Computed values

SrCaAu2Zn2 [C2/m]; HSE; computed band gap 0.00 eV
IrAgCu<sub>3</sub> [Cm]; HSE; volume 13.6 Å³/atom
HgInAlTe4 [I-4]; mTASK; hole mass (harmonic mean over directions) 0.295 m_e
Nb<sub>6</sub>Pt<sub>3</sub>CuNi<sub>2</sub> [C2/m]; LDA; density of states within about 0.4 eV of the Fermi level 0.712 states/eV per atom